| crystal | symmetry | case | functional | result | observed |
|---|---|---|---|---|---|
| NaCuTa2N4 | P-3m1 | - | r2SCAN | ε(0) 337.7 | - |
| RaPoO3 | I4/mcm | - | r²SCAN+rVV10 | density 9.26 g cm⁻³; E_compound − E_competing phases -50 meV per atom; cohesive energy E_c 4.52 eV/atom; DOS(E_F) 0.00 per eV per atom | - |
| Sc2Nb3Sn3B | P63/mcm | - | a learned potential, Reuss's bound at 300 K, on a structure that the potential relaxed and DFT didn't | MLIP-predicted bulk modulus (Reuss average) at 300 K 111.2 GPa | - |
| ZrTiGeO6 | P312 | - | r2SCAN | high-frequency dielectric constant 5.11; lowest optical phonon frequency 100 cm^-1; highest optical phonon frequency for q → 0 including the nonanalytic term 773 cm^-1; largest principal refractive index 2.29; largest principal Born effective charge of Zr 7.03 e | - |
| MgAl4S7 | P63 | - | a learned potential, on a structure that the potential relaxed and DFT didn't | MLIP-relaxed volume (no DFT relaxation) 20.51 Å³/atom; MLIP formation energy (MLIP-relaxed structure, no DFT relaxation) -1.243 eV/atom; MLIP energy above competing phases (MLIP-relaxed structure, no DFT relaxation) 166 meV per atom | - |
| sodium aluminium sulfate | C2/m | - | r2SCAN | density 2.88 g cm⁻³; E_compound − E_competing phases -5 meV per atom; cohesive energy E_c 4.79 eV/atom | density 2.85 g/cm³ (monoclinic) |
| magnesium molybdate | P-421m | - | BEEF-vdW | formation energy -2.23 eV/atom | MgMoO4 (monoclinic, C2/m): formation enthalpy -1400.4 kJ/mol (298 K) |
| scandium oxyiodide | P4/nmm | - | HSE06+D3 | calculated E_g (direct) 3.83 eV; density 5.26 g cm⁻³ | - |
| MnVSe | F-43m | - | PBE | V/N 14.2 Å³/atom | - |
| ErSI | R-3m | temperature: 300, mass of: I, mass: 35.5 | Boltzmann equation in r²SCAN+rVV10, with I's mass set to 35.5 | average lattice thermal conductivity at 300 K (BTE, r2SCAN) with the atomic mass of one element changed 2.57 W/m-K; largest eigenvalue of κ_lat (r2SCAN, phonon BTE, T = 300 K, one element's mass altered) 3.44 W/m-K; r2SCAN BTE phonon thermal conductivity κ_ph in the direction of poorest heat conduction at 300 K, with one element assigned a different mass 0.83 W/m-K; lattice thermal conductivity anisotropy κ_max/κ_min at 300 K with one element's mass changed (BTE, r2SCAN) 4.16; r2SCAN BTE isotope-pure κ_ph at T = 300 K, averaged over directions, with one element assigned a different mass 2.58 W/m-K; mean phonon Γ/ω at 300 K (r2SCAN BTE, atomic mass of one species altered) 2.3 % | - |
| CaZn(SCN)4 | I-4 | - | r2SCAN | ε(0) 5.5 | - |
| RbBaLaBr6 | P-6 | spin polarization neglected | r²SCAN+rVV10 | formation energy -2.34 eV/atom | - |
| TaO2(ClO2) | C2/m | - | r²SCAN+rVV10 | V/N 14.7 Å³/atom | - |
| Ir3As13 | R-3 | - | r2SCAN | magnetic moment 0.00 Bohr magnetons per atom | - |
| yttrium oxybromide | R-3m | temperature: 300, mass of: Y, mass: 132.0 | Boltzmann equation in r²SCAN+rVV10, with Y's mass set to 132 | average lattice thermal conductivity at 300 K (BTE, r2SCAN) with the atomic mass of one element changed 11.33 W/m-K; largest eigenvalue of κ_lat (r2SCAN, phonon BTE, T = 300 K, one element's mass altered) 16.20 W/m-K; r2SCAN BTE phonon thermal conductivity κ_ph in the direction of poorest heat conduction at 300 K, with one element assigned a different mass 1.59 W/m-K; lattice thermal conductivity anisotropy κ_max/κ_min at 300 K with one element's mass changed (BTE, r2SCAN) 10.17; r2SCAN BTE isotope-pure κ_ph at T = 300 K, averaged over directions, with one element assigned a different mass 11.51 W/m-K; mean phonon Γ/ω at 300 K (r2SCAN BTE, atomic mass of one species altered) 1.1 % | - |
| InPS4 | I-4 | - | r2SCAN | average electron effective mass 0.59 m0 | - |